According to LAK on r²SCAN geometries, an In atom (bonded to 5 O; 3.94 Å from the defect) at interstitial H (charge -1; as H on metal; nearest metals In at 1.8 Å, In at 2.8 Å, Ga at 3.0 Å, Zn at 3.2 Å and In at 3.3 Å) in a-InGaZnO4 (low density, 5.24 g/cc) (remark: such values missed their lab check, which had only other elements; a learned potential made the glass; usually not the lowest form at this charge; includes a lasting rearrangement of the glass) has a ¹¹⁵In nuclear quadrupole coupling constant (C_Q) of -254 MHz.